Crystal, Symmetry, System, Functional, Result
HfNCl, Pmmn, "sheet, 2 layers", PBE+D3(BJ), average distance from each atom to its closest neighbor 2.286 Å; thickness between the outermost atoms 13.64 Å; avg. interlayer spacing 8.043 Å
PdZnAl, "F-43m, cubic", "(110)-oriented surface, 4.1 Å film", PBEsol, average distance from each atom to its closest neighbor 2.477 Å; z_max − z_min of the slab's atomic positions 2.174 Å; shortest nearest-neighbor distance 2.443 Å
low cristobalite (silica), -, "(001)-oriented surface, 8.8 Å film", PBEsol, average distance from each atom to its closest neighbor 1.587 Å; z_max − z_min of the slab's atomic positions 7.849 Å; shortest nearest-neighbor distance 1.518 Å
CdMnZnTe₃, "Imm2, orthorhombic", "(010)-oriented surface, 4.4 Å film", PBEsol, average distance from each atom to its closest neighbor 2.619 Å; z_max − z_min of the slab's atomic positions 3.400 Å; shortest nearest-neighbor distance 2.548 Å
Ga3P2Sb, P3m1, "(11-20) surface, 6.0 Å film", LDA, average distance from each atom to its closest neighbor 2.374 Å; z_max − z_min of the slab's atomic positions 4.914 Å; shortest nearest-neighbor distance 2.302 Å
Ga5PAs4, R3m, "(11-20) surface, 7.9 Å film", PBEsol, average distance from each atom to its closest neighbor 2.405 Å; z_max − z_min of the slab's atomic positions 6.575 Å; shortest nearest-neighbor distance 2.323 Å
Ta₅Nb, "P2/m, monoclinic", "(100)-oriented surface, 5.7 Å film", PBEsol, average distance from each atom to its closest neighbor 2.660 Å; z_max − z_min of the slab's atomic positions 4.123 Å; shortest nearest-neighbor distance 2.648 Å
hexagonal cadmium telluride, -, "(11-20)-oriented surface, 6.9 Å film", r2SCAN, average distance from each atom to its closest neighbor 2.787 Å; z_max − z_min of the slab's atomic positions 4.986 Å; shortest nearest-neighbor distance 2.765 Å